DFT results

Within PBE0-D3(BJ)/SMD//B3LYP-D4 with 12 explicit outer waters, the aqueous equilibrium [TeO(HO2)2(OH)3]⁻ ⇌ [TeO2(HO2)2(OH)2]²⁻ + H⁺ (ligand, in any protonation state: peroxide) (remark: the same calculation in ωB97M-V/SMD missed its lab check; the method's mean absolute error on like measurements is 2.2 log units) is found to have a pKa value at 25 °C of 8.4. Bi on Si's site in Si2CN4 (Aea2) was studied in DFT-HSE06 (remark: this method missed its lab check on levels), where its ZPL of the conduction-band-to-defect transition (initial charge state 0) equals 4.42 eV, its relaxation energy for electron capture in charge state 0 equals 0.69 eV, its mean energy of the phonons coupled to electron capture by a center of charge 0 equals 95 meV, its classical barrier for nonradiative electron capture in the 0 charge state equals 5.05 eV, its vertical emission energy for radiative electron capture by the 0 state equals 3.73 eV and its emission linewidth at 300 K for electron capture by the 0 charge state equals 0.62 eV. Within DFT-HSE06, the (Mo(In) + N(O)) complex in bixbyite indium sesquioxide (lowest formation energy configuration for each q) (remark: the supercell may bias an open shell's anisotropy; not checked against measurements) is found to have a lowest principal value of the force dipole tensor at defect charge q = +1, Fermi level at the top of the valence band (positive when it dilates the crystal) of -5.3 eV, an intermediate principal value of the elastic dipole tensor (positive = expansive) for charge state +1, Fermi level at the VBM of -4.1 eV and a largest eigenvalue of the defect force-dipole tensor at charge +1, with the Fermi level at the valence band edge (positive when the defect expands the lattice) of -2.9 eV. The point defect Ru(i) in 4H-carborundum (4H polytype, charge +1, spin 1/2, about Cs symmetry, nucleus: Si with 4 C at 1.86 to 1.93 Å and 1 Ru at 2.63 Å, 2.63 Å from the atom with the most spin) was studied in DFT-HSE06 (remark: the isotropic part lacks core polarization), where its ²⁹Si Fermi contact term equals -36.6 MHz and its axial spin-dipolar term b of the ²⁹Si A-tensor (A∥ = a_iso + 2b) equals -1.46 MHz. Mode I cleavage on (0001) in elemental cadmium (P63/mmc) (interlayer spacing 2.90 Å at the cleavage plane) was studied in DFT-r2SCAN, where its normal traction Tn at rigid opening δ = 0.15 Å equals 1.56 GPa, its normal traction Tn at rigid opening δ = 0.3 Å equals 2.43 GPa, its normal traction Tn at rigid opening δ = 0.45 Å equals 2.96 GPa, its normal traction Tn at rigid opening δ = 0.6 Å equals 3.18 GPa, its normal traction Tn at rigid opening δ = 0.68 Å equals 3.20 GPa and its normal traction Tn at rigid opening δ = 0.8 Å equals 3.15 GPa. Within harmonic transition-state theory on optB88-vdW//rev-vdW-DF2, the reaction Ti(CH3CH(CH3)O)4* → Ti(CH3CH(CH3)O)3(CH3C(CH3)O)* + H* on Si-terminated C54-TiSi2(111) precovered with 7.7 CH3 per nm² (A = 1.82 nm²) (remark: the same calculation in rev-vdW-DF2 missed its lab check on clean surfaces' barriers; the surface itself rearranges; an adsorbed state may be short-lived; a lower path may have been missed; may be too fast, as any rise to the separated fragments isn't counted) is found to have a decadic logarithm of the forward rate coefficient in s⁻¹ at 200 °C of -7.9, a decadic logarithm of the forward rate coefficient in s⁻¹ at 300 °C of -4.2 and a decadic logarithm of the forward rate coefficient in s⁻¹ at 400 °C of -1.7. interfacial V at coincident Mo(001)/TiN(001) (areal solute density 1/0.79 nm⁻², commensurate 8:9 surface cells, θ = 45°, ε(TiN) = -0.7%, -0.7%) was studied in RPBE (remark: not checked against measurements; an idealized interface, with no sites tried inside the TiN), where its min E_seg vs. substitutional solute in bulk Mo (E_seg < 0: segregation favored) equals -0.16 eV. Within HSE06-D3//r2SCAN+rVV10, CoCp(CO)2 adsorbed on fluorinated rutile TiO2(110), with 5.2 terminal F and 5.2 bridging F per nm² (intact molecule, surface coverage 0.87 nm^-2) (remark: not checked against measurements; the gap nearly closes, so it's sensitive to the cell and method; depends on the slab's thickness; the surface is metastable, as it has a lower form) is found to have an Ead (negative values indicate attraction to the surface) of -1.16 eV. Within optB88-vdW//rev-vdW-DF2, the reaction MoCp(CO)2(NO)* → MoCp(CO)2* + NO* on Mo(321) precovered with 6.6 CO per nm² (A = 1.67 nm²) (remark: the same calculation in rev-vdW-DF2 missed its lab check on clean surfaces' barriers; the saddle has no imaginary mode on a rigid slab; the layer rearranges into a higher form than its reference, and a lower one may exist; the clean surface's value is doubtful) is found to have a ΔΔE_TS (covered − clean, each vs. gas phase) of 1.44 eV. Within DFT-r2SCAN, mode I cleavage on (110) in boron monophosphide (F-43m) (boron and phosphorus in the top layer of each fracture surface, split between planes spaced 1.60 Å apart) is found to have an areal density of broken bonds of 13.8 per nm² and an elastic stiffness C′_33 (x′_3 along the plane normal) of 416 GPa. Within HSE06 on r2SCAN geometries, an O atom (bonded to 4 In; 3.63 Å from the defect) at interstitial H (charge -1; as H on metal; nearest metals Ga at 1.6 Å, Ga at 2.9 Å, In at 3.0 Å, Zn at 3.5 Å and Ga at 3.5 Å) in a-InGaZnO (In:Ga:Zn = 3:2:1) (remark: such values missed their lab check; a learned potential made the glass; usually not the lowest form at this charge) is found to have a ¹⁷O C_Q of 3.30 MHz. Within B3LYP-D4/C-PCM, the aqueous cleavage of the Si-Si bond of SiH(OSiH3)(SiH3)-SiH3 (a cluster model of silicon's native oxide) by HF2⁻ with NH4⁺ (3 extra explicit H2O, [preassociated etchant] = 1 M, associative mechanism) (remark: this method missed its lab check; B3LYP-D4 and ωB97M-V disagree, so the saddle may be misplaced) is found to have a ΔG(lower → upper point) at T = 25 °C using the barrier-determining pair from ωB97M-V of 110.0 kJ mol⁻¹. Sb on Zn's site in ZnInGaO4 (R3m) (ordered model, charge +2, 1 unpaired electron, no free-carrier scattering, 1e20 defects/cm³) was studied in HSE06 (partly with r2SCAN force constants) + T-matrix and Boltzmann transport (remark: the same calculation in r2SCAN missed its lab check on dopants that give free carriers; the defect's scattering is probably a little low; leaves out scattering by the defect's spin or reorientation; the real, disordered material conducts heat much less well), where its mean phonon relaxation rate due to defect scattering at 0.5 THz equals 0.61 ns⁻¹, its mean phonon relaxation rate due to defect scattering at 1 THz equals 24 ns⁻¹, its mean phonon relaxation rate due to defect scattering at 1.5 THz equals 360 ns⁻¹, its mean phonon relaxation rate due to defect scattering at 2 THz equals 170 ns⁻¹, its mean phonon relaxation rate due to defect scattering at 3 THz equals 67 ns⁻¹ and its mean phonon relaxation rate due to defect scattering at 4 THz equals 76 ns⁻¹. The (Hf(Al) + Mg(Al)) complex in theta-aluminium oxide (charge -1, spin 1/2, on the Al site with 6 O at a mean 1.93 Å and the Al site with 6 O at a mean 1.93 Å, about C1 symmetry, nucleus: Al with 4 O at 1.75 to 1.80 Å, 3.01 Å from the atom with the most spin) was studied in r2SCAN on HSE06 geometries, where its ²⁷Al nuclear quadrupole coupling constant (NQCC) equals -5.35 MHz and its integrated spin magnetization in the atom's Voronoi volume equals 0.093 electrons. Within HSE06 ΔSCF, an added Al atom (bonded to 4 N at 1.77 to 2.05 Å; 1.4 Å into the amorphous Si3N4 from the interface) at a Si dangling bond (backed by three N) with Al in place of the Si (charge +2; 1.4 Å into the amorphous Si3N4 from the interface) in a stack of layer of SiO2 on top of Si3N4 (remark: atoms' shifts narrowly missed their lab check; one small model of the interface; atoms move off their sites) is found to have an Al 2p photoelectron binding energy Eb (from the a-Si3N4 valence-band top, scale anchored to one experimental line) of 75.07 eV. The point defect Ti(Ga) in gallium monoarsenide (charge state q = 0, spin S = 1/2, defect density 1×10²⁰ cm⁻³) was studied in r2SCAN + T-matrix and Boltzmann transport (remark: this method missed its lab check; leaves out scattering by the defect's spin or reorientation), where its average phonon-defect scattering rate at 0.5 THz due to the mass difference only equals 0.0011 ns⁻¹, its average phonon-defect scattering rate at 1 THz due to the mass difference only equals 0.020 ns⁻¹, its average phonon-defect scattering rate at 1.5 THz due to the mass difference only equals 0.15 ns⁻¹, its average phonon-defect scattering rate at 2 THz due to the mass difference only equals 1.0 ns⁻¹, its average phonon-defect scattering rate at 3 THz due to the mass difference only equals 5.4 ns⁻¹ and its average phonon-defect scattering rate at 4 THz due to the mass difference only equals 0.88 ns⁻¹. An In atom (bonded to 4 O; 3.19 Å from the defect) at interstitial H (charge -1; as H on metal; nearest metals In at 1.8 Å, Zn at 2.7 Å, In at 2.8 Å, Zn at 2.9 Å and Zn at 2.9 Å) in In-Zn-O in the amorphous phase (In:Zn at. ratio 1:5) was studied in HSE06 on r2SCAN geometries (remark: such values missed their lab check, which had only other elements; a learned potential made the glass; usually not the lowest form at this charge; includes a lasting rearrangement of the glass), where its ¹¹⁵In NMR quadrupolar coupling parameter C_Q equals -177 MHz. An O atom (bonded to 2 In and 1 Zn; 2.68 Å from the defect) at interstitial H (charge -1; as a hydroxyl; nearest metals Ga at 2.3 Å, Zn at 2.4 Å, In at 2.9 Å, Zn at 3.1 Å and In at 3.3 Å) in a-InGaZnO (In:Ga:Zn = 2:1:2) was studied in HSE06 on r2SCAN geometries (remark: such values missed their lab check; a learned potential made the glass; the structure isn't a minimum in HSE06; metals trap two of the electrons, and in HSE06 such forms are almost never as stable as charge +1; includes a lasting rearrangement of the glass), where its ¹⁷O C_Q equals 3.70 MHz. An O atom (bonded to 5 Zn; 3.42 Å from the defect) at an O vacancy holding one H (charge +1; as H on metal; the missing O was bonded to 1 In and 3 Zn; nearest metals Zn at 1.8 Å, Zn at 2.0 Å, In at 2.4 Å, Zn at 2.5 Å and Zn at 3.0 Å) in In-Zn-O in the amorphous phase (In:Zn at. ratio 1:3) was studied in DFT-r2SCAN (remark: such values missed their lab check; a learned potential made the glass; the sign means little, as η is near 1), where its ¹⁷O C_Q equals -1.38 MHz and its η (EFG) equals 0.90. Te-doped InAlP2 (P4̅m2), 3.12% Te_P, 6.8×10²⁰ cm⁻³ (chemically ordered alloy, periodic neutral impurities, r2SCAN lattice of the undoped host, spin-orbit coupling neglected) was studied in DFT-r2SCAN (remark: not checked against measurements; the sampled k-points may miss some valleys), where its Fermi level position above the CBM (pristine host, same electron density, compensating jellium) equals 0.267 eV. Within ωB97M-V/SMD//B3LYP-D4, the first Si-O hydrolysis transition state (SiO2 cluster model Si(OH)2F-OSiH3, aqueous) (2 further explicit waters, in pure water, associative path; at this point: Si-O forms) is found to have a Wiberg bond order between the central Si and the leaving O of 0.72, a net atomic charge of the silicon centre from intrinsic atomic orbitals of 1.96 e, a charge of the departing O atom in the intrinsic atomic orbital basis of -1.02 e and a Si-O Wiberg bond order (forming bond) of 0.21. The (Fe(Ga) + P(N)) complex in gallium mononitride (lowest formation energy configuration for each q) was studied in DFT-HSE06 (remark: not checked against measurements), where its lowest principal value of the force dipole tensor at defect charge q = -1, Fermi level at the top of the valence band (positive when it dilates the crystal) equals 19.1 eV, its intermediate principal value of the elastic dipole tensor (positive = expansive) for charge state -1, Fermi level at the VBM equals 20.0 eV and its largest eigenvalue of the defect force-dipole tensor at charge -1, with the Fermi level at the valence band edge (positive when the defect expands the lattice) equals 20.3 eV. Fe on Al's site in luzonite Ga3AlAs4 (P-43m) (an ordered alloy) was studied in DD-RSH-CAM (remark: this method missed its lab check on levels), where its ZPL of the conduction-band-to-defect transition (initial charge state 0) equals 1.37 eV, its relaxation energy for electron capture in charge state 0 equals 0.11 eV, its vertical emission energy for radiative electron capture by the 0 state equals 1.26 eV and its emission linewidth at 300 K for electron capture by the 0 charge state equals 0.18 eV. aqueous [AsO2(C6H4O2)]³⁻ (trigonal pyramidal, singlet, ligand bound by 1 phenolic O; ligand, in any protonation state: catecholate) was studied in ωB97M-V/SMD//B3LYP-D4 with no outer waters, where its E_HOMO equals -6.753 eV, its energy of the lowest unoccupied molecular orbital (which may be diffuse) equals 1.422 eV, its solvation free energy (continuum model) equals -1783.9 kJ mol⁻¹ and its dipole moment μ about the centre of mass equals 12.32 D. A Zn atom (neighbours O at 1.79, 1.84 and 1.98 Å; nearest metal Zn at 2.79 Å; 2.36 Å from the defect) at an O vacancy (charge +2; the missing O was bonded to 4 Zn; nearest metals Zn at 2.4 Å, Zn at 2.5 Å, Zn at 2.7 Å, Zn at 2.8 Å and Zn at 3.2 Å) in Ga-Zn-O in the amorphous phase (Ga:Zn at. ratio 1:2) was studied in DFT-r2SCAN (remark: such values missed their lab check; a learned potential made the glass), where its nuclear quadrupole coupling constant C_Q of ⁶⁷Zn equals 55.2 MHz and its η (EFG) equals 0.76. Within harmonic transition-state theory on RPBE//rev-vdW-DF2, the dissociation of adsorbed Al(CH3)2Cl into adsorbed Al(CH3)2 and Cl on N(CH3)2-precovered Al/Sc-terminated Al3Sc(111) (4.3 N(CH3)2/nm²) (A = 1.16 nm²) (remark: the surface itself rearranges; the layer rearranges into a higher form than its reference, and a lower one may exist; an adsorbed state may be short-lived; the barrier may be far too high, as the path may not begin at the reactant's lowest pose; a lower path, on which other bonds change too, may exist; may be too fast, as any rise to the separated fragments isn't counted; the reactant is unbound in this method, so this means little) is found to have a decadic logarithm of the forward rate coefficient in s⁻¹ at 200 °C of -6.2, a decadic logarithm of the forward rate coefficient in s⁻¹ at 300 °C of -3.0 and a decadic logarithm of the forward rate coefficient in s⁻¹ at 400 °C of -0.8. Within optB88-vdW//rev-vdW-DF2, the reaction Ru(EtCp)(dmpd)* → Ru(EtCp)* + dmpd* on Ru(10-15) precovered with 5.9 O per nm² (1.69 nm² cell, dmpd: 2,4-dimethylpentadienyl) (remark: the same calculation in rev-vdW-DF2 missed its lab check on clean surfaces' barriers; the layer rearranges into a higher form than its reference, and a lower one may exist; the barrier may be far too high, as the path may not begin at the reactant's lowest pose; the search may have missed a lower arrangement of the layer) is found to have a transition-state energy relative to the adsorbed reactant of 0.69 eV. The (Al(Sc) + H(i)) complex in cubic scandium(III) oxide (charge +1, C1 symmetry, atom: the defect's Al, with 6 O as neighbours) was studied in DFT-r2SCAN, where its on-site force constant along the stiffest axis (all other atoms fixed) equals 16.8 eV/Å², its on-site IFC (intermediate axis, other atoms fixed) equals 15.1 eV/Å² and its self-force constant along the softest principal axis with the rest of the lattice frozen equals 11.6 eV/Å². Fe on Zr's site in monoclinic ZrO2 (P21/c) (charge -1, 5 unpaired electrons, no free-carrier scattering, 1e20 defects/cm³, axes a < b < c) was studied in r2SCAN + T-matrix and Boltzmann transport (remark: this method missed its lab check on dopants that give free carriers; the defect's scattering is probably a little low; leaves out scattering by the defect's spin or reorientation; the host's anharmonic force constants fit less well than usual), where its κL along a at 300 K equals 9.03 W/mK, its lattice contribution to the thermal conductivity along [010] at 300 K equals 10.4 W/mK and its lattice contribution to the thermal conductivity normal to both the a and b axes at 300 K equals 8.15 W/mK. Within rev-vdW-DF2//r2SCAN+rVV10, the reaction Al(PEt3)* + 3 F* → AlF3(PEt3)(g) at the added Al atom (originally bonded to 5 F) on α-AlF3 (01-12) surface with one additional AlF3 unit on it (cell area 1.92 nm²) (remark: not checked against measurements; a state may be metastable) is found to have an E_des of the etch product of 2.34 eV. Within DFT-r2SCAN, cleavage along a (111) plane decorated with C interstitials in iridium (Fm-3m) (3.91 C atoms/nm² (1 per 4 primitive surface cells), charge-neutral supercell, cleaved between atomic layers 2.22 Å apart, C on the relaxed cleavage surface) is found to have a work function (of the face with C) of 5.79 eV. a GaS/α-In2Se3 heterostructure (monolayer on polar monolayer) (2×2 on √3×√3R30° cells, polar layer strained, change on switching the dipole from away from GaS to toward it) was studied in optB86b-vdW (remark: not checked against measurements; sensitive to the choice of valence shells), where its change in areal energy density equals 0.57 meV/Å².